PET-OMat-S (machine-learned potential) predicts that a substitutional N impurity at the C site (N_{C}) (site 6 of 7) in C₇Hf₃Ta₄ in Cm (substituted fraction x = 1/21) has a substitution energy of -1.4 eV. r2SCAN+SOC gives a substitutional vanadium impurity at the Nb site (next to 12 Co, 1 Nb and 3 W) in Co₈Nb₂TaW in P3m1 (substituted fraction x = 1/6) (remark: doubtful: it includes the strain energy of another functional's geometry) a substitution energy of 0.3 eV. r2SCAN meta-GGA predicts that a substitutional Hf impurity at the Zr site (Hf_{Zr}) (site 1 of 2) in C₅Ti₂WZr₂ in R3m (substituted fraction x = 1/8) has a substitution energy of -0.2 eV. SevenNet-0 (machine-learned potential) predicts that a substitutional Se impurity at the O site (Se_{O}) (site 1 of 2) in rhodium(III) oxide(II) (substituted fraction x = 1/24) has a substitution energy of 3.6 eV. PET-OMat-S (machine-learned potential) gives a substitutional Ru impurity at the Co site (Ru_{Co}) in Co₃Si in P6₃/mmc (substituted fraction x = 1/18) a substitution energy of 0.4 eV. AM05 gives a substitutional Sr impurity at the Y site (Sr_{Y}) in La₄Mg₃Y in P4/mmm (substituted fraction x = 1/4) (remark: doubtful: it includes the strain energy of another functional's geometry) a substitution energy of 0.3 eV. DFT (PBEsol) gives Se substituting for O (3-fold site) in HfNb3O6 in R-3 (1 in 24) (remark: doubtful: two programs disagree under PBEsol) a substitution energy of 4.7 eV. DFT (PBEsol) predicts that Zn substituting for Al (site 1 of 2) in Ga4Al3Sb7 in P1 (1 in 6) (remark: doubtful) has a substitution energy of 0.4 eV. DFT-LDA predicts that W substituting for Pb in PbSe2 in I4/mcm (1 in 8) (remark: doubtful: it includes the strain energy of another functional's geometry) has a substitution energy of 2.4 eV. HSE06 hybrid DFT gives Pt substituting for Ru in YRuIn3 in Pm-3m (1 in 6) (remark: doubtful) a substitution energy of -1.2 eV. r2SCAN meta-GGA gives Te substituting for Nb in 2H-NbSe2 in P63/mmc (1 in 8) (remark: doubtful: it includes the strain energy of another functional's geometry) a substitution energy of 4.1 eV. HSE06 hybrid DFT predicts that a substitutional O impurity at the C site (O_{C}) (next to 3 Hf and 3 Nb) in C₄HfNb₂Ta in R3m (substituted fraction x = 1/16) has a substitution energy of -3.0 eV.